DFT results

amorphous SiO2 with 4.1 OH per nm², reaction O-[C3H9Si]* + HfCp(NMe2)3 → O-Hf(C5H5)(NMe2)2* + [C3H9Si]NMe2 (HfCp(NMe2)3 = (cyclopentadienyl)tris(dimethylamido)hafnium) at a full inhibitor layer of (dimethylamino)trimethylsilane (bound by SiMe3(NMe2) + H* → SiC3H9* + C2H7N; 2.8 per nm²), less one molecule per cell,, 1.45 nm² cell
functional: r²SCAN+rVV10
remark: one patch of a glass that a learned potential made; the slab has a lower form
Bader charge of the reacting O atom at the transition state: -1.62 e
Bader charge of the reacting Si atom at the transition state: 2.94 e
Bader charge of the reacting Hf atom at the transition state: 2.37 e
Bader charge of the reacting N atom at the transition state: -1.32 e